First-principles data

* Rh(111)/Pca2_1-Hf₀.₅Zr₀.₅O₂(111)/Rh(111) junction in short circuit, 6 cation planes thick, ordered alloy, fcc Rh strained to fit the film, abrupt single-domain model, polarization counted from cubic fluorite, with 1 O added for each outermost cation at its top interface, polarized toward the top interface: HSE06 band edges on the r2SCAN+rVV10 line-up (remark: this method missed its lab check) n-type Schottky barrier with polarisation pointing away from the interface 2.60 eV, electron barrier height for polarization directed toward the interface 3.38 eV, Φ_p (P pointing away from the interface) 3.16 eV, E_F − E_V at the interface that the polarisation points towards 2.38 eV
* short-circuited capacitor of tetragonal P4mm KNbO₃(001) with Ni-terminated NiAl(001) electrodes, 16-cation-plane film, NbO₂-terminated at the bottom and KO-terminated at the top, NiAl (CsCl type) strained to the film in-plane lattice, sharp interfaces, single domain, polarization up, toward the top electrode: r2SCAN+rVV10 (remark: the same calculation in HSE06 missed its lab check; sensitive to the k-mesh; carriers spilled into the film in r2SCAN+rVV10, so barriers and fields reflect a pinned band edge, not the interface) n-type Schottky barrier with polarisation pointing away from the interface -0.09 eV, electron barrier height for polarization directed toward the interface -0.22 eV, Φ_p (P pointing away from the interface) 2.07 eV, E_F − E_V at the interface that the polarisation points towards 2.21 eV